DFT results

crystal	space group	case	method	remark	highest optical phonon frequency at Γ [cm⁻¹]
KAgBr2	P4/nmm, No. 129	-	PBEsol+D3(BJ)	without LO-TO splitting	194
Ga2Al2BSb5	R3m, No. 160	-	PBEsol	without LO-TO splitting	547
HfTiZnIn	P4mm, No. 99	(001) in-plane biaxial strain of +1.2%	PBEsol	doubtful: differences from other cells or methods may come from unequal k-meshes, smearings or other settings; without LO-TO splitting	223
ordered GaTe0.5S0.5	R3m, No. 160	-	PBEsol	without LO-TO splitting	198